Na2CePrSe4 [P2/m] | r2SCAN+rVV10 | net magnetic moment excluding Pr 4f moments 0.00 μB per formula unit
Na3CePr2S6 [C2/m] | r2SCAN+rVV10 | net magnetic moment excluding Pr 4f moments 1 μB per formula unit | magnetization μ0M (Pr-4f moments not included) 0.040 T
PrGdV2O8 [I-4m2] | r2SCAN | net magnetic moment excluding Pr 4f moments 7 μB per formula unit | magnetization μ0M (Pr-4f moments not included) 0.48 T